We ran PBE on TaNbP2 (P3m1) and found that its E_form is -0.16 eV per atom.

We ran PBEsol on Sr2BiTaO6 (P2_1/c) and found that its computed bandgap is 0.00 eV.